Computed values

Pt3Rh (P-6m2) by r²SCAN (remark: doubtful) → ab-plane electron-phonon resistivity at 300 K 19.90 uOhm cm
IrNiGeSi (Pmc21) by SevenNet-0 (machine-learned potential) (remark: doubtful: it relaxed to a cell whose proportions differ from the given one's by over 8%) → bulk modulus 161 GPa
Au1 Ca3 In2 (P4/mmm) by GGA-PBEsol → mean density of states in a window of roughly ±0.4 eV centred on EF 0.512 states/eV per atom, highest phonon frequency at q = 0 for the cell used in the calculation 197.9 cm-1
Ge3N4 (P31c), +2.4% biaxial strain in the (11-20) plane by r²SCAN → calculated minimum vertical band gap 2.533 eV
Co1 Ir5 (P4/mmm) by PBEsol+SOC → mean density of states in a window of roughly ±0.2 eV centred on EF 1.058 states/eV per atom, highest spin moment of any atom 1.322 μB, maximum absolute m_orb over all atomic sites 0.069 μB
PbO (Pnma), -1% biaxial strain in the (100) plane by r2SCAN+rVV10 → lattice parameter a 12.14 Å, unit cell dimension b 3.460 Å, unit cell dimension c 3.531 Å, mass density 9.995 g cm⁻³, average distance from each atom to its closest neighbor 2.220 Å, minimum first-shell distance around Pb 2.220 Å; vs observed: unstrained PbO (tetragonal, P4/nmm): density = 9.43 g/cm³ (phase obtained by shock compression)
F2 K1 Tl1 (R-3m) by PET-MAD-S 1.6 (machine-learned potential) (remark: without LO-TO splitting) → ω_max(Γ) 250 cm-1
K2AuCuS2 (C2/m), on the lattice of K2AuCuSe2 by r2SCAN+D4 → calculated minimum vertical band gap 1.690 eV